Simulation summary

1. Cu2TlTe2 (space group #139): PBE DOS near EF (about ±0.2 eV) 0.324 states/eV per atom